## BH2O4Y in No. 43
r2SCAN+rVV10 results
mass per unit volume: 4.16 g cm⁻³
energy relative to the most stable decomposition products: 18 meV/atom
cohesive energy: 5.86 eV/atom

## LuScO3 in R3c
DFT-PBE results
mass per unit volume: 6.95 g cm⁻³
energy relative to the most stable decomposition products: 41 meV/atom
cohesive energy: 7.03 eV/atom

## Hf2Os3Sb2 in No. 160
DFT-PBE results
mass per unit volume: 14.79 g cm⁻³
energy relative to the most stable decomposition products: 121 meV/atom
cohesive energy: 6.46 eV/atom
N(E_F): 0.01 per eV per atom

## CuNi(OH)2F2 in Fdd2
DFT-r2SCAN results
mass per unit volume: 4.69 g cm⁻³
energy relative to the most stable decomposition products: 12 meV/atom
cohesive energy: 4.01 eV/atom

## Cu3FeS5Sn in No. 8
DFT-r2SCAN results
mass per unit volume: 4.54 g cm⁻³
energy relative to the most stable decomposition products: 38 meV/atom
cohesive energy: 3.88 eV/atom

## B3MnV in No. 63
DFT-r2SCAN results
mass per unit volume: 5.73 g cm⁻³
cohesive energy: 5.97 eV/atom
N(E_F): 0.33 per eV per atom

## CoKO2 in No. 122
r2SCAN+U+rVV10 results
mass per unit volume: 3.73 g cm⁻³
measured: CoKO2 (tetragonal, P4/nmm): density = 3.65 g/cm³ (powder, directly measured, not X-ray density)

## Bi2Pd5 in No. 12
DFT-r2SCAN results
mass per unit volume: 12.47 g cm⁻³
energy relative to the most stable decomposition products: -8 meV/atom
cohesive energy: 3.84 eV/atom
N(E_F): 0.40 per eV per atom

## PtSi2O6 in P-1
r2SCAN+rVV10 results
mass per unit volume: 5.20 g cm⁻³
cohesive energy: 5.80 eV/atom

## K2TiO3 in Cmcm
r2SCAN+rVV10 results
mass per unit volume: 3.09 g cm⁻³
energy relative to the most stable decomposition products: -61 meV/atom
cohesive energy: 5.25 eV/atom
measured: density = 3.1 g/cm³ (orthorhombic, 298 K)

## Cr2O5P in No. 15
r2SCAN+U results
mass per unit volume: 4.11 g cm⁻³
energy relative to the most stable decomposition products: 43 meV/atom

## Ni7O8 in No. 12
r2SCAN+U results
mass per unit volume: 6.33 g cm⁻³
energy relative to the most stable decomposition products: 71 meV/atom
N(E_F): 0.16 per eV per atom

## CoLaO3 in No. 62
DFT-r2SCAN results
mass per unit volume: 7.40 g cm⁻³
measured: CoLaO3 (R-3c): density = 7280 kg/m³ (298 K, theoretical density from lattice constants)

## NaH2Cl in P63/mmc
DFT-r2SCAN results
mass per unit volume: 1.69 g cm⁻³
energy relative to the most stable decomposition products: 65 meV/atom
cohesive energy: 2.75 eV/atom

## AgNbO3 in No. 63
DFT-r2SCAN results
mass per unit volume: 6.82 g cm⁻³
energy relative to the most stable decomposition products: 25 meV/atom
cohesive energy: 5.63 eV/atom
measured: AgNbO3 (perovskite type): density = 6.782 g/cm³ (X-ray cell volume)

## Si2YZr2 in No. 139
DFT-r2SCAN results
mass per unit volume: 5.16 g cm⁻³
energy relative to the most stable decomposition products: 183 meV/atom
cohesive energy: 5.67 eV/atom
N(E_F): 0.93 per eV per atom

## CeRe4P2 in Cmmm
DFT-PBE results
mass per unit volume: 13.87 g cm⁻³
energy relative to the most stable decomposition products: -42 meV/atom
cohesive energy: 6.70 eV/atom
N(E_F): 0.76 per eV per atom

## BiITe in No. 156
r2SCAN+rVV10 results
mass per unit volume: 6.68 g cm⁻³
energy relative to the most stable decomposition products: -33 meV/atom
cohesive energy: 2.58 eV/atom
measured: density = 6.91 g/cm³ (experimental density)

## orthorhombic NiSi in No. 62
DFT-r2SCAN results
mass per unit volume: 6.06 g cm⁻³
cohesive energy: 5.14 eV/atom
N(E_F): 0.25 per eV per atom
measured: density = 5.927 g/cm³ (X-ray)

## Sr4La3Te4Cl6 in R-3m
DFT-r2SCAN results
mass per unit volume: 4.61 g cm⁻³
energy relative to the most stable decomposition products: 25 meV/atom
cohesive energy: 4.48 eV/atom
N(E_F): 0.35 per eV per atom

## Fe3Ge2As in P6/mmm
DFT-r2SCAN results
mass per unit volume: 7.28 g cm⁻³
energy relative to the most stable decomposition products: 67 meV/atom
cohesive energy: 4.11 eV/atom
N(E_F): 0.27 per eV per atom

## NaTaWO6 in R3
DFT-r2SCAN results
mass per unit volume: 6.24 g cm⁻³
energy relative to the most stable decomposition products: 71 meV/atom
cohesive energy: 6.36 eV/atom

## Ti5Fe4Al7 in P4mm
DFT-PBE results
mass per unit volume: 4.72 g cm⁻³
cohesive energy: 4.77 eV/atom
N(E_F): 0.63 per eV per atom

## K2NiF4-type O4Sr2Zr
DFT-PBE results
mass per unit volume: 4.98 g cm⁻³
energy relative to the most stable decomposition products: 30 meV/atom
cohesive energy: 6.23 eV/atom

## tetragonal CoSe in No. 129
DFT-r2SCAN results
mass per unit volume: 5.92 g cm⁻³
energy relative to the most stable decomposition products: 94 meV/atom
cohesive energy: 3.84 eV/atom
N(E_F): 0.78 per eV per atom
measured: CoSe (NiAs type, P63/mmc): density = 7.65 g/cm³; CoSe (P63/mmc): cohesive energy = 721 kJ/mol, or 3.74 eV per atom (heats of formation)

## Sr2CuTeO6 in I4/m
DFT-r2SCAN results
mass per unit volume: 6.12 g cm⁻³
energy relative to the most stable decomposition products: -3 meV/atom
cohesive energy: 4.71 eV/atom

## C4OZr5 in No. 12
DFT-r2SCAN results
mass per unit volume: 6.69 g cm⁻³
energy relative to the most stable decomposition products: 7 meV/atom
cohesive energy: 7.61 eV/atom
N(E_F): 0.24 per eV per atom

## cubic O2Zr in No. 225
DFT-r2SCAN results
mass per unit volume: 6.21 g cm⁻³
energy relative to the most stable decomposition products: 56 meV/atom
cohesive energy: 7.48 eV/atom
measured: density = 6.09 g/cm³ (cubic, theoretical (fully dense)); O2Zr (phase not stated): cohesive energy = 7.6 eV per atom

## CoFeHf2Sb2 in No. 115
DFT-PBE results
mass per unit volume: 10.46 g cm⁻³
energy relative to the most stable decomposition products: -113 meV/atom
cohesive energy: 5.21 eV/atom
N(E_F): 0.71 per eV per atom

## HMnNi3 in No. 194
DFT-r2SCAN results
mass per unit volume: 8.20 g cm⁻³
cohesive energy: 4.04 eV/atom
N(E_F): 0.645 per eV per atom

## AsSiZr in No. 129
DFT-PBE results
mass per unit volume: 5.90 g cm⁻³
cohesive energy: 5.34 eV/atom
N(E_F): 0.33 per eV per atom

## Cr2Si6V in No. 71
DFT-PBE results
mass per unit volume: 4.88 g cm⁻³
energy relative to the most stable decomposition products: 26 meV/atom
cohesive energy: 4.93 eV/atom
N(E_F): 0.41 per eV per atom